First-principles data

[LDA] TaNbSi2P2 (space group #6): average DOS within approximately ±0.4 eV of the Fermi level = 0.442 states/eV per atom
[r2SCAN] Ba2ZnF6 (space group I4/mmm), -3% biaxial strain in the (110) plane: strain energy per atom = 8.869 meV/atom, mean in-plane stress σ_∥ (positive = tensile) = -2.947 GPa